Si-O bond scission in Si(OSiH3)(CH3)2-OSiH3 (low-k SiCOH cluster model) by aqueous OH⁻ in the presence of N(CH3)4⁺, associative reaction path, 1 M etchant as a preformed complex, 3 added explicit waters
functional: r²SCAN-D4/SMD//B3LYP-D4
remark: this method missed its lab check
Gibbs energy barrier at 25 °C (largest rise from the reactants or any minimum reached first): 60.2 kJ/mol
log10 of the Eyring rate per bond in s⁻¹ (25 °C, 1 mol/L of preassociated etchant): 2.3

5-atom Fe nucleus on a Pt(111) substrate, lowest total energy among the structures sampled, no cluster-surface reaction
functional: RPBE
remark: the same calculation in r2SCAN+rVV10 missed its lab check
binding energy per atom against isolated adatoms (positive if bound): 0.00 eV
energy to detach one atom as an isolated adatom: 0.04 eV
energy per atom relative to the bulk metal: 0.38 eV
binding energy per atom against free atoms (positive if bound): 3.89 eV
energy to split into adsorbed clusters of 3 and 2 atoms: 0.23 eV

HfZrO4 (Pc), Ti on Hf's site, net spin 0 μB at charge 0 and 1 μB at charge -1
functional: HSE06
remark: the host also self-traps holes; such barriers missed their lab check, and real ones can be far lower
classical capture barrier from the configuration-coordinate curves (hole capture at charge -1): 2.23 eV
Marcus capture barrier (hole capture at charge -1): 1.55 eV

Ta substituting for Al at the Σ5 (310)[001] symmetric tilt grain boundary in θ-CuAl2, GB solute coverage = 2.2 atoms nm⁻²
functional: r²SCAN + Landauer transport
remark: this method missed its lab check on pure metals' clean boundaries; may include another fault beside the boundary; may not be converged
specific resistance added to the clean boundary's: 0.383 fΩ m²
specific resistance: 0.885 fΩ m²
mean electron reflection probability: 45.0 %
Landauer conductance per area: 0.5084 ×10¹⁵ S/m²

Ru (P63/mmc), ordered alloy with Co on 1 of 16 Ru sites, neutral Ru15Co cell of symmetry P-6m2
functional: r²SCAN
mean lattice constant a (of the host's cell): 2.693 Å
mean lattice constant c (of the host's cell): 4.242 Å
magnetic moment of Co: 1.27 μB

CoSi (P213), free-standing 1.75 nm thick (100) film, 32 atomic layers, both faces Co/Si-terminated and cut 0.87 Å above the next Co/Si layer, with 5.2 N atoms/nm² adsorbed in an ordered layer on the top face
functional: RPBE on rescaled r²SCAN geometries
remark: functionals differ widely on its moments
largest atomic magnetic moment: 0.48 μB
lowest atomic magnetic moment (negative if opposed to the largest): -0.14 μB
net sum of the atomic magnetic moments (per 33-atom cell): 0.87 μB

amorphous In-Zn mixed oxide with a molar In-to-Zn ratio of 5:1, O atom (bonded to 3 In and 1 Zn at 2.02 to 2.63 Å), defect-free, melt-quenched sample 5
functional: r²SCAN with semicore states
remark: such values missed their lab check; a learned potential made the glass
quadrupole coupling C_Q of ¹⁷O: 3.14 MHz

TiN(111) with a full NH adlayer extending the nitrogen sublattice, Hf atom (bonded to 4 F, and to 3 N of the surface) of intact adsorbed HfF4, θ = 1.08 nm⁻²
functional: r²SCAN+rVV10
remark: an idealized termination
shortest bond length Hf-F: 1.97 Å
longest bond length Hf-F: 1.98 Å
shortest bond length Hf-N (to the surface): 2.35 Å
longest bond length Hf-N (to the surface): 2.63 Å
height above the adsorbate-free surface's top heavy atom: 1.8 Å